Computed values

PBEsol+D3 predicts that ordered In0.5Ga0.5S (P-3m1, trigonal) has a hole eff. mass (directional harmonic avg.) of 0.287 m0.

LDA predicts that MgCd2ZnTe4 (Cm, monoclinic) (under +4.5% shear between [100] and [010]) has a hole eff. mass (directional harmonic avg.) of 0.209 m0, a strain energy Es of 2.483 meV atom⁻¹ and a stress in shear of 0.558 GPa.

PBEsol gives Li3Sb (Fm-3m) (-1.2% biaxial strain in the (111) plane) a hole eff. mass (directional harmonic avg.) of 0.282 m0, a strain energy Es of 1.817 meV atom⁻¹ and an average in-plane normal stress (+ tensile, − compressive) of -1.297 GPa.

PBEsol predicts that NbVO5 (Cm, monoclinic) (+0.8% equibiaxial strain in (001)) has a hole eff. mass (directional harmonic avg.) of 2.069 m0, a strain energy Es of 1.595 meV atom⁻¹ and an average in-plane normal stress (+ tensile, − compressive) of 2.707 GPa.

PBE gives Hg2ZnTe3 (C2, monoclinic) (uniaxial [100] strain of -0.5%) (remark: doubtful) a hole eff. mass (directional harmonic avg.) of 0.518 m0.

GLLB-SC predicts that InScO3 (P3m1, trigonal) (+2.4% equibiaxial strain in (11-20)) (remark: doubtful) has a hole eff. mass (directional harmonic avg.) of 1.574 m0.

r2SCAN predicts that LaCuSTe (P2_1/c, monoclinic) (+1.5% equibiaxial strain in (010), other strain components zero) has a hole eff. mass (directional harmonic avg.) of 0.417 m0, a strain energy Es of 4.163 meV atom⁻¹ and an average in-plane normal stress (+ tensile, − compressive) of 1.931 GPa.

PBEsol gives ordered Sn0.5Si0.5C (P3m1, trigonal) a hole eff. mass (directional harmonic avg.) of 0.477 m0, a polycrystalline shear modulus in the Voigt-Reuss-Hill approximation of 116.8 GPa, a Hill Young's modulus EH of 284.9 GPa, an elastic stiffness c11 of 333.6 GPa and an elastic stiffness c12 of 96.47 GPa.

LDA predicts that CsHgSbSe3 (Cmc21) (+2% biaxial strain in the (100) plane) has a hole eff. mass (directional harmonic avg.) of 0.582 m0, a strain energy Es of 2.768 meV atom⁻¹ and an average in-plane normal stress (+ tensile, − compressive) of 0.747 GPa.

r2SCAN+D3(BJ) predicts that Ge4SSe7 (C2) (+1% biaxial strain in the (010) plane) has a hole eff. mass (directional harmonic avg.) of 0.545 m0.

MS2 predicts that K2As4S7 (C2/c, monoclinic) (at the lattice parameters of K2Sb4S7) has a hole eff. mass (directional harmonic avg.) of 2.647 m0.

PBE predicts that SnPbZr2O6 (Pmm2, orthorhombic) has a hole eff. mass (directional harmonic avg.) of 0.598 m0.

rev-vdW-DF2 gives Hf2SnGeO8 (Cmmm, orthorhombic) (+0.75% equibiaxial strain in (010)) a hole eff. mass (directional harmonic avg.) of 1.790 m0.

GFN1-xTB (tight binding) gives a two-dimensional crystal of Mo3S5Te (biaxially strained in plane by +1%) a hole eff. mass (directional harmonic avg.) of 1.388 m0, a strain energy Es of 1.843 meV atom⁻¹ and a mean normal membrane stress (tension positive) of 0.933 N/m.

vdW-DF-cx gives CsLiMoS4 (F-43m) a hole eff. mass (directional harmonic avg.) of 1.264 m0.

LAK predicts that Sr2HgB2O6 (R-3m, rhombohedral) (remark: doubtful) has a hole eff. mass (directional harmonic avg.) of 1.356 m0.